Simulation summary

HSE06 predicts that oxygen-vacancy–fluorine complex near the interface of an amorphous HfO₂ film on amorphous InGaZn₄O₇ (distance from interface 2 into the amorphous InGaZn₄O₇: 0.1 Å) (remark: one site in one model; a lower structure may be missing; not checked against measurements) has a binding energy (positive if bound) relative to a free F atom (Fermi level at the VBM of amorphous InGaZn4O7) of 2.60 eV, a binding energy (positive if bound) relative to a free F atom (Fermi level at mid-gap of amorphous InGaZn4O7) of 3.84 eV and a binding energy (positive if bound) relative to a free F atom (Fermi level at the CBM of amorphous InGaZn4O7) of 5.07 eV.

optB88-vdW//rev-vdW-DF2 predicts that Mo(CH₃)Cl(a) → MoCl(a) + CH₃(a) on the molybdenum (110) surface (remark: the same calculation in rev-vdW-DF2 missed its lab check) has an activation barrier from the adsorbed reactant of 0.84 eV.